Relaxed structures from a DFT study of the reaction PH3(g) → PH2* + H* (dissociative adsorption) at two atoms of one trimer (bare As and bare As) on clean InAs(111)B-2×2

They can include metastable forms and reference structures, such as a clean host or a free molecule. Learned potentials proposed many of the starting structures, and made any amorphous part.

A slab (As48H21In36P), relaxed in r2SCAN+rVV10 with the first 45 atoms held:
106
Lattice="14.8993 0 0 7.4496 12.9031 0 0 0 30" pbc="T T F"
H 3.526 0.086 6
H 5.761 1.204 6
H 13.061 3.011 6
H 10.976 4.388 6
H 13.211 5.505 6
H 5.611 7.312 6
H 18.425 8.689 6
H 5.761 9.806 6
H 13.061 11.613 6
As 4.966 0 6.51
As 12.416 4.301 6.51
As 4.966 8.602 6.51
H 12.416 0 7.4
H 1.242 2.151 7.4
H 8.691 2.151 7.4
H 4.966 4.301 7.4
H 8.691 6.452 7.4
H 16.141 6.452 7.4
H 12.416 8.602 7.4
H 8.691 10.753 7.4
H 16.141 10.753 7.4
In 4.966 0 9.15
In 12.416 0 9.15
In 1.242 2.151 9.15
In 8.691 2.151 9.15
In 4.966 4.301 9.15
In 12.416 4.301 9.15
In 8.691 6.452 9.15
In 16.141 6.452 9.15
In 4.966 8.602 9.15
In 12.416 8.602 9.15
In 8.691 10.753 9.15
In 16.141 10.753 9.15
As 0 0 10.028
As 7.45 0 10.028
As 3.725 2.151 10.028
As 11.175 2.151 10.028
As 7.45 4.301 10.028
As 14.899 4.301 10.028
As 3.725 6.452 10.028
As 11.175 6.452 10.028
As 7.45 8.602 10.028
As 14.899 8.602 10.028
As 11.175 10.753 10.028
As 18.624 10.753 10.028
In 14.808 0 12.627
In 7.36 4.299 12.628
In 14.81 8.606 12.628
In 7.43 0 12.707
In 11.239 2.1 12.659
In 3.795 2.2 12.658
In 14.88 4.301 12.706
In 3.792 6.401 12.658
In 11.242 6.503 12.658
In 7.431 8.602 12.706
In 11.243 10.705 12.658
In 18.688 10.805 12.658
As 2.476 0.001 13.176
As 9.928 4.302 13.177
As 17.378 8.601 13.176
As 9.938 0 13.61
As 2.49 4.299 13.603
As 9.94 8.604 13.603
As 13.67 2.146 13.667
As 6.224 2.154 13.672
As 6.223 6.446 13.665
As 13.674 6.458 13.665
As 13.673 10.749 13.672
As 6.222 10.757 13.666
In 2.478 0.001 15.71
In 9.935 4.305 15.71
In 17.385 8.6 15.71
In 13.545 1.966 16.345
In 2.699 4.297 16.296
In 6.103 6.262 16.343
In 13.556 6.642 16.341
In 10.149 8.605 16.297
In 20.998 10.938 16.343
In 17.588 12.901 16.309
In 6.108 2.329 16.355
In 13.554 10.576 16.355
As 4.829 0.001 16.885
As 1.301 2.04 16.88
As 8.763 2.267 16.88
As 12.289 4.307 16.887
As 8.76 6.346 16.879
As 16.212 6.557 16.878
As 19.738 8.597 16.887
As 16.21 10.635 16.881
As 8.753 10.862 16.879
As 4.952 4.298 17.621
As 12.402 8.603 17.622
As 19.847 12.902 17.622
As 9.222 3.065 19.148
As 16.672 9.837 19.148
As 9.205 11.656 19.149
As 3.912 0 19.15
As 1.755 1.247 19.15
As 11.378 4.312 19.156
As 9.221 5.559 19.15
As 16.672 7.343 19.15
As 18.828 8.591 19.156
P 7.446 0.002 20.081
H 8.66 -0.001 20.814
H 14.315 11.863 20.847
H 6.863 1.033 20.862

A slab (As48H21In36P), relaxed in r2SCAN+rVV10 with the first 45 atoms held:
106
Lattice="14.8993 0 0 7.4496 12.9031 0 0 0 30" pbc="T T F"
H 3.526 0.086 6
H 5.761 1.204 6
H 13.061 3.011 6
H 10.976 4.388 6
H 13.211 5.505 6
H 5.611 7.312 6
H 18.425 8.689 6
H 5.761 9.806 6
H 13.061 11.613 6
As 4.966 0 6.51
As 12.416 4.301 6.51
As 4.966 8.602 6.51
H 12.416 0 7.4
H 1.242 2.151 7.4
H 8.691 2.151 7.4
H 4.966 4.301 7.4
H 8.691 6.452 7.4
H 16.141 6.452 7.4
H 12.416 8.602 7.4
H 8.691 10.753 7.4
H 16.141 10.753 7.4
In 4.966 0 9.15
In 12.416 0 9.15
In 1.242 2.151 9.15
In 8.691 2.151 9.15
In 4.966 4.301 9.15
In 12.416 4.301 9.15
In 8.691 6.452 9.15
In 16.141 6.452 9.15
In 4.966 8.602 9.15
In 12.416 8.602 9.15
In 8.691 10.753 9.15
In 16.141 10.753 9.15
As 0 0 10.028
As 7.45 0 10.028
As 3.725 2.151 10.028
As 11.175 2.151 10.028
As 7.45 4.301 10.028
As 14.899 4.301 10.028
As 3.725 6.452 10.028
As 11.175 6.452 10.028
As 7.45 8.602 10.028
As 14.899 8.602 10.028
As 11.175 10.753 10.028
As 18.624 10.753 10.028
In 14.808 0.001 12.628
In 7.358 4.301 12.628
In 14.809 8.603 12.628
In 7.432 0.002 12.703
In 11.24 2.105 12.657
In 3.791 2.197 12.658
In 14.881 4.299 12.703
In 3.793 6.403 12.656
In 11.234 6.51 12.66
In 7.44 8.602 12.709
In 11.233 10.697 12.661
In 18.693 10.803 12.656
As 9.926 4.304 13.181
As 17.377 8.603 13.176
As 9.926 12.901 13.182
As 9.941 0 13.599
As 2.492 4.302 13.598
As 9.939 8.602 13.636
As 13.67 2.147 13.666
As 6.221 2.153 13.666
As 6.224 6.449 13.666
As 13.671 6.452 13.657
As 6.224 10.755 13.665
As 13.671 10.752 13.657
In 9.932 4.306 15.715
In 17.386 8.603 15.709
In 9.932 12.901 15.717
In 10.151 -0.001 16.291
In 13.547 1.972 16.345
In 6.098 2.329 16.344
In 2.702 4.305 16.29
In 6.101 6.266 16.344
In 13.564 6.628 16.331
In 13.564 10.575 16.331
In 20.999 10.938 16.342
In 10.143 8.602 16.353
As 1.308 2.052 16.865
As 8.758 2.252 16.866
As 12.279 4.305 16.902
As 8.752 6.336 16.898
As 16.216 6.563 16.879
As 19.736 8.602 16.891
As 16.215 10.644 16.88
As 8.751 10.869 16.896
As 12.28 12.898 16.903
As 12.402 0.001 17.617
As 4.952 4.299 17.617
As 12.436 8.602 17.603
As 1.758 1.286 19.141
As 9.209 3.016 19.144
As 3.9 0.008 19.168
As 11.351 4.293 19.169
As 9.176 5.51 19.162
As 16.663 7.355 19.152
As 18.82 8.603 19.159
As 16.663 9.85 19.152
As 9.174 11.695 19.16
P 10.343 8.608 20.44
H 11.223 7.564 20.822
H 11.233 9.639 20.835
H 9.636 8.603 21.673

A slab (As48H21In36P), relaxed in r2SCAN+rVV10 with the first 45 atoms held:
106
Lattice="14.8993 0 0 7.4496 12.9031 0 0 0 30" pbc="T T F"
H 3.526 0.086 6
H 5.761 1.204 6
H 13.061 3.011 6
H 10.976 4.388 6
H 13.211 5.505 6
H 5.611 7.312 6
H 18.425 8.689 6
H 5.761 9.806 6
H 13.061 11.613 6
As 4.966 0 6.51
As 12.416 4.301 6.51
As 4.966 8.602 6.51
H 12.416 0 7.4
H 1.242 2.151 7.4
H 8.691 2.151 7.4
H 4.966 4.301 7.4
H 8.691 6.452 7.4
H 16.141 6.452 7.4
H 12.416 8.602 7.4
H 8.691 10.753 7.4
H 16.141 10.753 7.4
In 4.966 0 9.15
In 12.416 0 9.15
In 1.242 2.151 9.15
In 8.691 2.151 9.15
In 4.966 4.301 9.15
In 12.416 4.301 9.15
In 8.691 6.452 9.15
In 16.141 6.452 9.15
In 4.966 8.602 9.15
In 12.416 8.602 9.15
In 8.691 10.753 9.15
In 16.141 10.753 9.15
As 0 0 10.028
As 7.45 0 10.028
As 3.725 2.151 10.028
As 11.175 2.151 10.028
As 7.45 4.301 10.028
As 14.899 4.301 10.028
As 3.725 6.452 10.028
As 11.175 6.452 10.028
As 7.45 8.602 10.028
As 14.899 8.602 10.028
As 11.175 10.753 10.028
As 18.624 10.753 10.028
In 14.809 -0.001 12.627
In 7.36 4.304 12.629
In 14.812 8.602 12.628
In 11.239 2.103 12.658
In 3.791 2.2 12.658
In 14.879 4.301 12.705
In 3.792 6.403 12.659
In 11.242 6.502 12.659
In 7.431 8.602 12.706
In 11.239 10.703 12.657
In 18.691 10.803 12.659
In 14.882 12.901 12.704
As 2.477 0 13.18
As 9.926 4.303 13.184
As 17.378 8.602 13.184
As 9.94 0.001 13.603
As 2.488 4.302 13.601
As 9.939 8.602 13.606
As 13.672 2.145 13.663
As 6.225 2.153 13.66
As 6.223 6.449 13.673
As 13.674 6.456 13.667
As 13.671 10.747 13.662
As 6.223 10.756 13.668
In 2.484 0.001 15.714
In 9.932 4.308 15.72
In 17.387 8.605 15.72
In 10.144 0.006 16.298
In 13.554 1.962 16.34
In 6.106 2.328 16.335
In 2.685 4.303 16.295
In 13.558 6.638 16.346
In 10.145 8.603 16.301
In 13.548 10.566 16.339
In 21.001 10.936 16.346
In 6.101 6.265 16.353
As 1.307 2.039 16.884
As 8.759 2.267 16.891
As 12.294 4.298 16.879
As 8.759 6.345 16.901
As 16.212 6.569 16.895
As 19.737 8.605 16.908
As 16.201 10.65 16.871
As 8.759 10.865 16.885
As 12.287 12.901 16.889
As 12.4 0 17.618
As 4.944 4.287 17.602
As 12.401 8.601 17.618
As 16.639 9.87 19.147
As 3.926 0.002 19.16
As 1.769 1.25 19.156
As 9.231 3.058 19.162
As 11.399 4.29 19.153
As 9.253 5.552 19.168
As 16.666 7.372 19.167
As 18.803 8.641 19.172
As 9.219 11.658 19.157
H 6.306 6.424 19.841
H 6.371 4.643 20.873
P 5.552 5.803 20.872
H 6.306 6.436 21.899

A slab (As48H21In36P), relaxed in r2SCAN+rVV10 with the first 45 atoms held:
106
Lattice="14.8993 0 0 7.4496 12.9031 0 0 0 30" pbc="T T F"
H 3.526 0.086 6
H 5.761 1.204 6
H 13.061 3.011 6
H 10.976 4.388 6
H 13.211 5.505 6
H 5.611 7.312 6
H 18.425 8.689 6
H 5.761 9.806 6
H 13.061 11.613 6
As 4.966 0 6.51
As 12.416 4.301 6.51
As 4.966 8.602 6.51
H 12.416 0 7.4
H 1.242 2.151 7.4
H 8.691 2.151 7.4
H 4.966 4.301 7.4
H 8.691 6.452 7.4
H 16.141 6.452 7.4
H 12.416 8.602 7.4
H 8.691 10.753 7.4
H 16.141 10.753 7.4
In 4.966 0 9.15
In 12.416 0 9.15
In 1.242 2.151 9.15
In 8.691 2.151 9.15
In 4.966 4.301 9.15
In 12.416 4.301 9.15
In 8.691 6.452 9.15
In 16.141 6.452 9.15
In 4.966 8.602 9.15
In 12.416 8.602 9.15
In 8.691 10.753 9.15
In 16.141 10.753 9.15
As 0 0 10.028
As 7.45 0 10.028
As 3.725 2.151 10.028
As 11.175 2.151 10.028
As 7.45 4.301 10.028
As 14.899 4.301 10.028
As 3.725 6.452 10.028
As 11.175 6.452 10.028
As 7.45 8.602 10.028
As 14.899 8.602 10.028
As 11.175 10.753 10.028
As 18.624 10.753 10.028
In 14.801 0.001 12.628
In 7.37 4.311 12.634
In 14.797 8.587 12.633
In 11.253 10.731 12.643
In 7.428 0.001 12.698
In 11.226 2.123 12.665
In 3.787 2.209 12.655
In 14.886 4.311 12.711
In 3.809 6.402 12.663
In 11.236 6.486 12.662
In 7.43 8.59 12.697
In 18.685 10.782 12.651
As 2.47 0.012 13.173
As 17.367 8.587 13.184
As 9.918 4.308 13.291
As 9.952 8.626 13.528
As 2.493 4.308 13.612
As 6.221 10.744 13.645
As 17.393 12.893 13.564
As 6.221 2.157 13.651
As 13.664 2.158 13.666
As 6.234 6.446 13.698
As 13.657 6.441 13.703
As 13.679 10.751 13.656
In 2.469 0.016 15.706
In 17.357 8.571 15.718
In 9.918 4.327 15.841
In 10.129 8.636 16.198
In 17.592 12.82 16.24
In 13.563 1.898 16.332
In 6.083 2.306 16.324
In 2.705 4.306 16.308
In 13.529 10.546 16.326
In 21.01 10.883 16.315
In 6.134 6.268 16.4
In 13.514 6.647 16.398
As 8.741 2.144 16.839
As 1.306 2.049 16.896
As 8.781 6.465 16.949
As 16.184 6.54 16.908
As 19.71 8.58 16.895
As 16.185 10.61 16.879
As 8.753 10.874 16.862
As 12.27 12.887 16.88
As 12.303 4.246 17.033
As 4.963 4.275 17.624
As 12.336 8.621 17.617
As 19.845 12.842 17.568
As 10.824 4.425 19.025
As 9.206 11.639 19.14
As 1.759 1.234 19.158
As 9.02 2.695 19.2
As 9.631 6.436 19.229
As 16.659 7.353 19.171
As 18.808 8.611 19.167
As 16.648 9.852 19.158
As 11.363 12.886 19.151
P 9.946 0.675 20.005
H 11.237 1.183 20.301
H 11.616 4.245 20.302
H 9.45 0.934 21.316

A slab (As48H21In36P), relaxed in r2SCAN+rVV10 with the first 45 atoms held:
106
Lattice="14.8993 0 0 7.4496 12.9031 0 0 0 30" pbc="T T F"
H 3.526 0.086 6
H 5.761 1.204 6
H 13.061 3.011 6
H 10.976 4.388 6
H 13.211 5.505 6
H 5.611 7.312 6
H 18.425 8.689 6
H 5.761 9.806 6
H 13.061 11.613 6
As 4.966 0 6.51
As 12.416 4.301 6.51
As 4.966 8.602 6.51
H 12.416 0 7.4
H 1.242 2.151 7.4
H 8.691 2.151 7.4
H 4.966 4.301 7.4
H 8.691 6.452 7.4
H 16.141 6.452 7.4
H 12.416 8.602 7.4
H 8.691 10.753 7.4
H 16.141 10.753 7.4
In 4.966 0 9.15
In 12.416 0 9.15
In 1.242 2.151 9.15
In 8.691 2.151 9.15
In 4.966 4.301 9.15
In 12.416 4.301 9.15
In 8.691 6.452 9.15
In 16.141 6.452 9.15
In 4.966 8.602 9.15
In 12.416 8.602 9.15
In 8.691 10.753 9.15
In 16.141 10.753 9.15
As 0 0 10.028
As 7.45 0 10.028
As 3.725 2.151 10.028
As 11.175 2.151 10.028
As 7.45 4.301 10.028
As 14.899 4.301 10.028
As 3.725 6.452 10.028
As 11.175 6.452 10.028
As 7.45 8.602 10.028
As 14.899 8.602 10.028
As 11.175 10.753 10.028
As 18.624 10.753 10.028
In 14.799 0.003 12.629
In 7.371 4.313 12.634
In 14.798 8.587 12.632
In 11.251 10.732 12.643
In 18.689 10.779 12.65
In 7.422 0.001 12.696
In 11.231 2.129 12.665
In 3.787 2.208 12.656
In 14.884 4.308 12.712
In 3.81 6.4 12.663
In 11.236 6.486 12.662
In 7.429 8.59 12.698
As 2.468 0.013 13.175
As 17.369 8.586 13.181
As 9.917 4.309 13.299
As 9.951 8.625 13.528
As 17.392 12.894 13.549
As 2.493 4.306 13.612
As 6.222 10.745 13.65
As 6.221 2.158 13.652
As 13.664 2.156 13.675
As 6.234 6.446 13.7
As 13.659 6.442 13.701
As 13.678 10.751 13.652
In 2.464 0.014 15.709
In 17.361 8.568 15.716
In 9.925 4.327 15.851
In 10.126 8.629 16.197
In 17.608 12.813 16.214
In 13.552 1.908 16.349
In 6.084 2.303 16.326
In 2.704 4.299 16.307
In 13.524 10.545 16.321
In 21.01 10.891 16.322
In 6.134 6.267 16.404
In 13.51 6.642 16.396
As 8.746 2.133 16.839
As 1.3 2.045 16.901
As 16.183 6.538 16.903
As 19.712 8.581 16.895
As 16.183 10.609 16.872
As 8.753 10.87 16.866
As 12.268 12.887 16.879
As 12.305 4.252 17.049
As 8.776 6.462 16.959
As 4.962 4.272 17.625
As 12.336 8.619 17.614
As 19.834 12.844 17.582
As 10.801 4.448 19.037
As 16.641 9.837 19.148
As 9.208 11.637 19.143
As 1.76 1.231 19.163
As 8.978 2.744 19.19
As 9.65 6.485 19.233
As 16.66 7.343 19.167
As 18.808 8.605 19.166
As 11.364 12.885 19.151
H 16.916 12.846 19.337
P 10.116 0.912 20.147
H 11.585 4.245 20.315
H 9.125 0.822 21.167

A slab (As48H21In36P), relaxed in r2SCAN+rVV10 with the first 45 atoms held:
106
Lattice="14.8993 0 0 7.4496 12.9031 0 0 0 30" pbc="T T F"
H 3.526 0.086 6
H 5.761 1.204 6
H 13.061 3.011 6
H 10.976 4.388 6
H 13.211 5.505 6
H 5.611 7.312 6
H 18.425 8.689 6
H 5.761 9.806 6
H 13.061 11.613 6
As 4.966 0 6.51
As 12.416 4.301 6.51
As 4.966 8.602 6.51
H 12.416 0 7.4
H 1.242 2.151 7.4
H 8.691 2.151 7.4
H 4.966 4.301 7.4
H 8.691 6.452 7.4
H 16.141 6.452 7.4
H 12.416 8.602 7.4
H 8.691 10.753 7.4
H 16.141 10.753 7.4
In 4.966 0 9.15
In 12.416 0 9.15
In 1.242 2.151 9.15
In 8.691 2.151 9.15
In 4.966 4.301 9.15
In 12.416 4.301 9.15
In 8.691 6.452 9.15
In 16.141 6.452 9.15
In 4.966 8.602 9.15
In 12.416 8.602 9.15
In 8.691 10.753 9.15
In 16.141 10.753 9.15
As 0 0 10.028
As 7.45 0 10.028
As 3.725 2.151 10.028
As 11.175 2.151 10.028
As 7.45 4.301 10.028
As 14.899 4.301 10.028
As 3.725 6.452 10.028
As 11.175 6.452 10.028
As 7.45 8.602 10.028
As 14.899 8.602 10.028
As 11.175 10.753 10.028
As 18.624 10.753 10.028
In 7.377 4.296 12.632
In 3.761 6.41 12.643
In 14.805 8.611 12.626
In 22.279 12.894 12.621
In 7.422 0 12.712
In 11.218 2.124 12.666
In 3.811 2.204 12.663
In 14.883 4.309 12.697
In 11.226 6.5 12.665
In 7.441 8.599 12.698
In 11.231 10.686 12.664
In 18.694 10.814 12.659
As 2.495 0.001 13.182
As 17.37 8.619 13.177
As 9.924 4.315 13.302
As 9.933 0.011 13.612
As 13.675 2.14 13.615
As 2.485 4.298 13.589
As 6.195 6.449 13.593
As 9.933 8.592 13.64
As 6.242 2.16 13.702
As 13.67 6.459 13.653
As 13.664 10.748 13.674
As 6.233 10.753 13.651
In 2.525 0.003 15.717
In 17.379 8.627 15.71
In 9.913 4.32 15.854
In 6.081 6.3 16.245
In 13.621 1.91 16.264
In 2.727 4.313 16.276
In 13.588 6.638 16.328
In 21.038 10.911 16.323
In 17.642 12.873 16.303
In 6.124 2.376 16.397
In 10.128 8.574 16.362
In 13.547 10.56 16.354
As 4.87 0.011 16.912
As 1.347 2.045 16.873
As 12.402 4.25 16.855
As 16.231 6.571 16.873
As 19.731 8.614 16.874
As 16.205 10.651 16.902
As 8.788 10.874 16.888
As 8.792 2.219 17.048
As 8.641 6.385 16.961
As 4.966 4.364 17.614
As 12.42 8.578 17.628
As 19.905 12.887 17.587
As 9.374 3.624 19.041
As 1.787 1.263 19.149
As 16.686 7.353 19.147
As 18.841 8.602 19.15
As 3.934 0.001 19.173
As 11.755 4.358 19.205
As 8.188 5.639 19.237
As 16.68 9.847 19.165
As 9.22 11.67 19.161
H 13.937 2.533 19.356
P 12.766 2.449 20.155
H 9.154 2.845 20.32
H 13.332 3.254 21.186
